Simulation summary

* Sn2Cr in P6222, no. 180, -1.5% biaxial strain in the (0001) plane: r2SCAN meta-GGA net magnetization 1.29 Bohr magnetons per atom